First-principles data

Task: estimate the r2SCAN meta-GGA result for Nd$_{2}$Ge$_{2}$O$_{7}$ in Fd$\bar{3}$m, cubic.
Answer: ΔE$_{f}$ -2.70 eV/atom

Q: What does r2SCAN meta-GGA give for Ca$_{2}$ZnN in Cmcm, orthorhombic?
A: The ΔE$_{f}$ is -0.66 eV/atom.

Task: estimate the r2SCAN meta-GGA result for Cr$_{3}$Ir$_{7}$ in C2/m, monoclinic.
Answer: ΔE$_{f}$ -0.24 eV/atom

Q: What does HSEsol give for HgSc16Ge7Se32 in P-43m?
A: The ΔE$_{f}$ is -1.40 eV/atom.

Q: What does HSE06+D3 give for InAsS$_{3}$ in Cmc2$_{1}$, orthorhombic?
A: The ΔE$_{f}$ is -0.41 eV/atom.

Q: What does r2SCAN meta-GGA give for HoIrCu in Imma?
A: The ΔE$_{f}$ is -0.67 eV/atom.

Q: What does r2SCAN+D4 give for Ta2NbTe6 in Cm?
A: The ΔE$_{f}$ is -0.47 eV/atom.

Task: estimate the r2SCAN meta-GGA result for CaPtIn$_{2}$ in Cmcm, orthorhombic.
Answer: ΔE$_{f}$ -0.82 eV/atom

Task: estimate the r2SCAN+rVV10 result for Cu$_{2}$BeSnTe$_{4}$ in I$\bar{4}$2m, tetragonal.
Answer: ΔE$_{f}$ -0.22 eV/atom

Task: estimate the r2SCAN meta-GGA result for MgNb$_{2}$Al$_{4}$ in I4/mmm, tetragonal.
Answer: ΔE$_{f}$ -0.17 eV/atom

Q: What does HSE06 hybrid DFT give for RbSrCl3 in R-3?
A: The ΔE$_{f}$ is -2.44 eV/atom.

Task: estimate the DFT-LDA result for β-Ta$_{3}$Ge.
Answer: ΔE$_{f}$ -0.31 eV/atom

Task: estimate the r2SCAN+rVV10 result for Y$_{5}$S$_{7}$ in C2/m, monoclinic.
Answer: ΔE$_{f}$ -2.42 eV/atom

Q: What does r2SCAN+U give for Cu$_{5}$O$_{2}$(PO$_{4}$)$_{2}$ in P$\bar{1}$, triclinic?
A: The ΔE$_{f}$ is -1.54 eV/atom.

Task: estimate the HSE06 hybrid DFT result for Ca$_{2}$ZrO$_{4}$ in P4$_{1}$22, tetragonal.
Answer: ΔE$_{f}$ -3.29 eV/atom

Task: estimate the r2SCAN meta-GGA result for Zr$_{2}$Ni$_{3}$Si in P6$_{3}$/mmc, hexagonal.
Answer: ΔE$_{f}$ -0.64 eV/atom